Simulation summary

Na3Nd2AcTe6 (C2/m) by r2SCAN+rVV10 → NN Na–Te separation 3.18 Å, NN Nd–Te separation 3.18 Å, NN Ac–Te separation 3.30 Å
Ca4AgCd3 (R-3m) by r2SCAN → CIELAB lightness L* 71, redness (a*) 3, b* value -7, C*ab 7
NiPd5 (R32) by r2SCAN → net magnetization 0.46 μB/atom
LiIn(IO3)4 (P-1) by r2SCAN+rVV10 → in-plane electron effective mass 1.2 m_0, me* (DOS) 1.9 m_0, electron effective density of states (Nc) at room temperature 6.5e+19 per cm³, energy separation between the two lowest conduction bands 0.41 eV, mh 5.2 m_0, hole effective mass parallel to the layers 4.5 m_0